First-principles data

CuZn3O (Pm-3m, #221)
functional: BEEF-vdW
bulk modulus: 81 GPa